Calculated properties

formula  symmetry  system  theory  remark  result
PbSe2  I4/mcm  +0.75% uniaxial strain along [100]  PBEsol  without LO-TO splitting  highest zone-center phonon 258 cm⁻¹
GaAl2BN4  I-42m  -1% biaxial strain in the (001) plane  PBEsol  -  static dielectric constant 9